Computed values

α-cristobalite SiO2(101) slab with 4.9 single Si–OH groups per square nanometer of surface, reaction La-O-H* + Sn(NMe2)4 → La-O-Sn(NMe2)3* + HNMe2 (next cycle's ligand exchange; following O-H* + LaCp3 → O-La(C5H5)2* + CpH and then O-La(C5H5)2* + H2O → O-La(C5H5)(OH)* + CpH and then O-La(C5H5)(OH)* + H2O → O-La(OH)2* + CpH; the grafted La is bonded to two O and two OH of the surface), calculated in a cell of 1.63 square nanometers by r2SCAN+rVV10 (remark: the reference surface relaxed to a lower form; the starting fragment isn't quite the equation's; charges from the smooth valence density) → q_Bader(reacting O) at the TS -1.32 e, q_Bader(reacting H) at the TS 0.59 e, q_Bader(reacting Sn) at the TS 2.05 e, q_Bader(reacting N) at the TS -1.26 e
a-InGaZnO4 surface with an areal OH density of 6.9 × 10¹⁴ cm⁻², reaction O-H* + Sn(tBu)(NMe2)3 → O-Sn(tBu)(NMe2)2* + HNMe2 (first ligand exchange), calculated in a cell of 1.16 square nanometers by r2SCAN+rVV10 (remark: one patch of a glass that a learned potential made; charges from the smooth valence density) → q_Bader(reacting O) at the TS -1.31 e, q_Bader(reacting H) at the TS 0.60 e, q_Bader(reacting Sn) at the TS 1.96 e, q_Bader(reacting N) at the TS -1.24 e